DFT results

Within LAK ΔSCF on r2SCAN geometries, a Ga atom (neighbours O at 1.80, 1.84 and 1.91 Å; H at 1.65 Å; nearest metal Zn at 3.15 Å; 1.65 Å from the defect) at an O vacancy holding one H (charge -1; as H on metal; the missing O was bonded to 2 In, 1 Ga and 1 Zn; nearest metals Ga at 2.0 Å, In at 2.2 Å, In at 2.2 Å, Zn at 2.3 Å and In at 3.4 Å) in amorphous 5:1:3 indium-gallium-zinc oxide (remark: not checked against measurements; a learned potential made the glass; it may ionize in a larger cell; metals trap two of the electrons, and in HSE06 such forms are almost never as stable as charge +1; without the cell's charged background, about 0.2 eV higher per unit of positive charge) is found to have a Ga 2p BE shift vs. mean Ga BE of the defect-free film of -0.23 eV.
Within HSE06+D3(BJ), an O vacancy with added 2 H near the interface of amorphous HfO2 on monolayer WSe2 (a-HfO2 side of interface 1, d = 2.0 Å) (remark: one site in one model; not checked against measurements) is found to have an E_b relative to 2 free H atoms (positive if bound), at fixed charge q = +1 of 4.76 eV and an E_b relative to 2 free H atoms (positive if bound), at fixed charge q = 0 of 6.53 eV.
CH3CHCH2* -> CH3CHCH* + H* on γ-TiAl(110) with Al termination was studied in rev-vdW-DF2 (remark: this method missed its lab check), where its activation energy (E_a) relative to the adsorbed reactant state equals 0.52 eV and its apparent activation barrier, referenced to the gas-phase reactant equals 0.11 eV.
Within a collision-limit estimate on ωB97M-V//PBE0-D3(BJ), the gas-phase reaction [GaH2Cl]2 → 2 GaH2Cl (remark: not checked against measurements) is found to have an upper bound on log10(k∞/s⁻¹) at 200 °C of 6.1, an upper bound on log10(k∞/s⁻¹) at 300 °C of 8.1 and an upper bound on log10(k∞/s⁻¹) at 400 °C of 9.5.
Within r2SCAN with semicore states, an O atom (bonded to 2 In and 1 Ga at 1.87 to 2.16 Å) in amorphous In-Ga-Zn oxide (In:Ga:Zn = 3:1:1) (defect-free, quenched sample 4) (remark: such values missed their lab check; a learned potential made the glass; the sign means little, as η is near 1) is found to have an electric quadrupole coupling constant C_Q of the O-17 nucleus of 3.55 MHz.
Within CCSD(T)//ωB97X-D3(BJ), the gas-phase dissociation ZrCpH3 → ZrH3 + Cp (remark: not checked against measurements) is found to have a bond dissociation energy D_0 of 4.82 eV.
the gas-phase ion-pair formation e⁻ + Mo(CO)5(CNMe) → Mo(CO)4(CNMe)⁻ + CO⁺ + e⁻ (CNMe: methyl isocyanide) was studied in PBE0-D3(BJ)//ωB97X-D3(BJ) (remark: not checked against measurements), where its thermodynamic threshold (T = 0 K) equals 14.21 eV.
Within r2SCAN+rVV10, the reaction C=C + H2O → C(OH)-CH of one molecule with one C=C bond in hydrogenated amorphous carbon (a-C:H) with 36% H (modelled as C96H54) (at one 1.34 Å bond picked as typical, with the attacked C bonded to 1 H and 2 C, and the double bond's other C to 1 H and 2 C at angles of 119° and 121° to the bond) (remark: this method missed its lab check on reaction energies; the glass is a bond-switching model) is found to have a reaction energy relative to the gas-phase molecule and the pristine glass (negative = exothermic) of 0.32 eV.
gaseous AlH3(SMe2) (name: (dimethyl sulfide)trihydridoaluminium) was studied in binary-encounter-Bethe (BEB) theory on Hartree-Fock orbitals with an ωB97M-V threshold (remark: not checked against measurements), where its Maxwellian electron-impact ionization rate coefficient at T_e = 2 eV equals 4.7e-16 m³/s, its Maxwellian electron-impact ionization rate coefficient at T_e = 3 eV equals 3.6e-15 m³/s, its Maxwellian electron-impact ionization rate coefficient at T_e = 5 eV equals 2.2e-14 m³/s and its Maxwellian electron-impact ionization rate coefficient at T_e = 10 eV equals 1.1e-13 m³/s.
the gas-phase reaction BCl3(SMe2) → BCl3 + Me2S was studied in CCSD(T)//PBE0-D3(BJ), where its bond dissociation energy at 298 K (as an enthalpy) equals 63.8 kJ mol⁻¹.
Zinc replacing silicon in beta-N4Si3 (μ_tot(q = +1) = 1 μB, μ_tot(q = 0) = 2 μB) was studied in DD-r2SCAN (remark: the spin is unsure; a lower electronic state was found; such values missed their lab check), where its E_rel (q = 0, from the q = +1 geometry) equals 4.26 eV.
the gas-phase electron–Hf(SiH3)Cl3 collision process yielding the Hf(SiH3)Cl2⁺ fragment ion, a neutral Cl atom and 2 free electrons was studied in PBE0-D3(BJ)//ωB97X-D3(BJ) (remark: not checked against measurements), where its thermodynamic threshold (T = 0 K) equals 12.67 eV.
gaseous [CuF]2 (name: copper monofluoride dimer) was studied in PBE0-D3(BJ)//ωB97X-D3(BJ) (remark: not checked against measurements), where its adiabatic ionization potential equals 8.34 eV, its EA_vert equals 2.03 eV, its electron affinity E(optimized neutral) − E(optimized anion) equals 2.17 eV and its anion VDE equals 2.40 eV.
Within HISS, the N dopant at the O site of amorphous Ga-Zn-O with cation ratio Ga:Zn = 2:1 (at an O site with original Ga–O bond lengths of 1.84, 1.86 and 1.89 Å) (remark: a learned potential made the glass; not checked against measurements, and a related check on crystals missed; a single hole may be bound too weakly; one site in one model) is found to have a (1+/0) donor level below the conduction band of 1.90 eV, a (0/1-) acceptor level below the conduction band of 1.32 eV, a (1+/0) donor level above the valence band of 1.91 eV and a (0/1-) acceptor level above the valence band of 2.48 eV.
Within DFT-r2SCAN, a Ga atom (bonded to 4 O; 3.93 Å from the defect) at an O vacancy holding one H (charge -1; as H on metal; the missing O was bonded to 1 In and 2 Ga; nearest metals Ga at 1.6 Å, In at 1.6 Å, Ga at 2.2 Å, In at 3.1 Å and Ga at 3.6 Å) in amorphous phase of InGaZnO4 (3 K/ps quench) (remark: such values missed their lab check; a learned potential made the glass; metals trap two of the electrons, and in HSE06 such forms are almost never as stable as charge +1) is found to have a gallium-71 quadrupolar coupling C_Q of 25.7 MHz and a quadrupolar asymmetry parameter η_Q of 0.31.
The reaction Si-C + H2O → Si-OH + H-C of one molecule with one Si-C bond in amorphous hydrogenated silicon carbide (a-SiC:H) containing 42 at.% hydrogen (Si40C44H60 model) (cleavage of one 1.92 Å bond chosen for a low-lying transition state, between an attacked Si bonded to 1 H and 3 C and a leaving C bonded to 4 Si at 82°, 110° and 130° to the cleaved bond) was studied in rev-vdW-DF2 on r2SCAN+rVV10 geometries (remark: not checked against measurements; the glass is a bond-switching model), where its E(pre-reaction complex) − E(empty glass) − E(free molecule) equals 0.14 eV.
The reaction MoCl5 → MoCl5* (between the inhibitors) at a full inhibitor layer of 1-hexene (bound by BuCHCH2 → C6H11* + ½ H2; 3.4 per nm²) on clean tungsten (110) surface (in-plane cell area 1.48 nm²) was studied in r2SCAN+rVV10 (remark: not checked against measurements; the inhibitors move aside, over an unknown barrier; the top may be a constrained point on the way into the layer), where its transition-state energy relative to the separated reactants equals -1.60 eV.
a free-standing (110) slab of tetragonal (P42/nmc) HfO2 with 6 cation layers (Miller indices referred to a 3.6 × 3.6 × 5.2 Å cell, 2 HF adsorbed per 26 Å² surface cell on each side) was studied in r2SCAN+rVV10 (remark: not checked against measurements; it may have no barrier to the lower form; sensitive to the arrangement of H; only metastable; the k-mesh can miss a band edge), where its mean IE of the two faces equals 7.48 eV, its E_vac − E_CBM averaged over both faces equals 2.17 eV and its calculated band-gap energy (counting any surface states) equals 5.3 eV.
a free-standing (110) slab of tetragonal (P42/nmc) Hf0.5Zr0.5O2 with 7 cation layers (orientation given in the axes of a 3.6 × 3.6 × 5.2 Å cell, Hf planes alternating with Zr planes, both faces clean) was studied in HSE06 on r2SCAN+rVV10 geometries (remark: not checked against measurements), where its E(parent bulk) − E(monoclinic P21/c bulk) equals 124.8 meV per cation.
Gadolinium replacing silicon in CN4Si2 (space group Aea2) was studied in DFT-HSE06 (remark: the carriers may be the host's own; a charge may not be stable; the host's gap may be too narrow; not checked against measurements; 4f levels left out), where its (3+/0) transition level above the valence band equals 0.36 eV and its (3+/0) transition level below the conduction band equals 5.45 eV.
gaseous Ir(O)H⁻ (doublet, anion of: hydridooxoiridium) was studied in ωB97X-D3(BJ), where its vibrational zero-point energy equals 0.226 eV.
Within r2SCAN with HSE06 band edges, nitrogen replacing oxygen in anatase O2Ti (space group I41/amd) (remark: such peaks were too low in GaN; this method missed its lab check on levels) is found to have a luminescence peak if a centre of charge 0 captures an electron radiatively of 0.90 eV.
Within r2SCAN+rVV10, adsorbed BH3 on amorphous SiO2 at an OH coverage of 4.1 groups per nm² (coverage 0.69 per nm², reacted: split into BH2 (on O) and H (on Si), 1 B-H bond opened) (remark: this method missed its lab check; one small patch, and a learned potential made the glass; counts from the monomer, though the vapour can be largely dimers; the surface is metastable, as it has a lower form; other products may be lower) is found to have a reactive chemisorption energy, gas-phase reference (negative = exothermic) of -1.34 eV.
Within rev-vdW-DF2, SiH3SiHSiH3* → SiH3SiH* + SiH3* on Si-terminated NbSi2(10-12) (remark: not checked against measurements) is found to have a ΔE of reaction with adsorbates at infinite separation of -0.60 eV.